[GGA-PBEsol] trigonal RbZnCoH6 (space group P312): compression modulus = 40 GPa
[PET-OMat-S (machine-learned potential)] triclinic BeAg2SiTe3S (space group P1): compression modulus = 48 GPa
[SevenNet-0 (machine-learned potential)] monoclinic Sr3Zn4Si2 (space group C2/m): compression modulus = 39 GPa
[EAM (force field)] TaWCo9Cu (space group R3m): compression modulus = 186 GPa
[PET-MAD-S 1.6 (machine-learned potential)] BaCdNH (space group P63mc): compression modulus = 52 GPa
[MACE-MPA-0 (machine-learned potential)] monoclinic KHf2PbS6 (space group C2/c): compression modulus = 14 GPa
[MACE-MPA-0 (machine-learned potential)] tetragonal Nb2Ir3Zn (space group P4/mmm): compression modulus = 231 GPa
[MACE-MPA-0 (machine-learned potential)] rhombohedral V2WMn2 (space group R-3m): compression modulus = 217 GPa
[PET-OMAD-S (machine-learned potential)] orthorhombic Sc2AuAg (space group Pmma): compression modulus = 86 GPa
[r²SCAN] KRbLa2O4 (space group P-6m2): compression modulus = 71 GPa
[r²SCAN] tetragonal WFeIr2 (space group P4/mmm), cell parameters taken from NbFeIr2 (remark: doubtful): compression modulus = 263 GPa
[GGA-PBEsol] tetragonal Co2NiIn (space group P4/mmm): compression modulus = 179 GPa
[GGA-PBEsol] Zn6SSe2Te3 (space group Aem2): compression modulus = 58 GPa
[GGA-PBEsol] trigonal Ba2SnTe3 (space group P-3m1): compression modulus = 36 GPa
[GGA-PBEsol] trigonal Hg3ZnS2Te2 (space group P3m1), cell parameters taken from Cd3ZnS2Te2: compression modulus = 57 GPa
[PET-OMat-S (machine-learned potential)] MnFe2Pt2Pd (space group P4/mmm): compression modulus = 163 GPa
[PET-OMat-S (machine-learned potential)] V3Fe2 (space group P4/mmm): compression modulus = 194 GPa
[SevenNet-l3i5 (machine-learned potential)] SrAuO2 (space group P4/mmm): compression modulus = 102 GPa
[r²SCAN] monoclinic Ag2CdGeS3Se (space group Cm): compression modulus = 57 GPa
[EAM (force field)] CoAu4Ni2Cu (space group P4mm): compression modulus = 145 GPa
[PET-OMat-S (machine-learned potential)] tetragonal Co3Ni4 (space group I4/mmm): compression modulus = 187 GPa
[SevenNet-l3i5 (machine-learned potential)] Zr3TiAs4 (space group P3m1): compression modulus = 113 GPa
[PET-OMat-S (machine-learned potential)] tetragonal Pd2Au2Al (space group I4/mmm): compression modulus = 142 GPa
[GGA-PBEsol] rhombohedral Fr4ZnP2 (space group R-3m), cell parameters taken from Fr4CdP2: compression modulus = 11 GPa